First-principles data

ZnTe (F-43m) with N on 6.25% of the Te sites (1.1×10²¹ cm⁻³), periodic array of neutral dopants, at the undoped r2SCAN+rVV10 lattice, site symmetry -43m by DFT-r2SCAN (remark: not checked against measurements) => mean N nearest-neighbour bond length 1.988 Å, N off-centering distance 0.00 Å, mean radius R_1 of the replaced atom's first coordination shell in the dopant-free host 2.633 Å